First-principles data

* reaction Ir(EtCp)(cod)* + O* → Ir(cyclo[CH2CH2CHCHCH2CHCHCH])(EtCp)* + OH* on Ir(100), cod: 1,5-cyclooctadiene: harmonic transition-state theory on r2SCAN+rVV10//rev-vdW-DF2 (remark: the same calculation in rev-vdW-DF2 missed its lab check on barriers; an adsorbate's ring lies on the surface, and has nearly left its metal) log10 of the site-normalized backward rate constant in s⁻¹ at unit coverages, 300 °C -24.8
* the reaction Rh(C2H4)2(Cp)* → Rh(C2H4)(Cp)* + C2H4* on Rh(100): harmonic transition-state theory on optB88-vdW//rev-vdW-DF2 (remark: the same calculation in rev-vdW-DF2 missed its lab check on barriers; a bond is so stretched that an adsorbate may be little more than its pieces; a pose with a barely broken bond is lower; an earlier saddle may be higher) log10 of the site-normalized backward rate constant in s⁻¹ at unit coverages, 300 °C 3.5
* surface reaction HCOOH_ads → HCO_ads + OH_ads on Mo(321) with a Cl precoverage of 7.2 × 10¹⁴ atoms/cm², lateral cell area: 1.11 nm²: harmonic transition-state theory on optB88-vdW//rev-vdW-DF2 (remark: the same calculation in rev-vdW-DF2 missed its lab check on clean surfaces' barriers) log10 of the site-normalized backward rate constant in s⁻¹ at unit coverages, 300 °C -4.5
* surface step Al(CH3)3F* + RuF4* → Al(CH3)2F* + Ru(CH3)F4* on the Al/Ru-terminated (110) face of RuAl: harmonic transition-state theory on RPBE//rev-vdW-DF2 (remark: the path may not begin at the reactant's pose; further bonds break past the saddle) log10 of the site-normalized backward rate constant in s⁻¹ at unit coverages, 300 °C -0.6
* reaction Ru(CH3CH)Cp(CO)2* → RuCp(CO)2* + CH3CH* on Ru(10-11): harmonic transition-state theory on RPBE//rev-vdW-DF2 (remark: a lower path, on which other bonds change too, may exist) log10 of the site-normalized backward rate constant in s⁻¹ at unit coverages, 300 °C 4.2
* the reaction Ni(Cp)* → Ni(cyclo[CCHCHCHCH])* + H* on Al/Ni-terminated NiAl(110) precovered with 3.2 I per nm², 0.94 nm² cell: harmonic transition-state theory on RPBE//rev-vdW-DF2 (remark: an adsorbate's ring lies on the surface, and has nearly left its metal; the barrier may be too high, as the path starts above the reactants' lowest state) log10 of the site-normalized backward rate constant in s⁻¹ at unit coverages, 300 °C 7.3
* reaction SiH2I2* → SiH2I* + I* on Si-terminated IrSi(011) (axes b < a < c) precovered with 2.5 CH2CHCH2 per nm², lateral cell area: 1.57 nm²: harmonic transition-state theory on RPBE//rev-vdW-DF2 (remark: the saddle is mainly another motion than the bond's breaking) log10 of the site-normalized backward rate constant in s⁻¹ at unit coverages, 300 °C -8.8
* *SiH4 + *Br → *SiH3 + *HBr on MoSi2(10-11) (hexagonal, Si-terminated): harmonic transition-state theory on optB88-vdW//rev-vdW-DF2 (remark: the same calculation in rev-vdW-DF2 missed its lab check on barriers) log10 of the site-normalized backward rate constant in s⁻¹ at unit coverages, 300 °C 3.7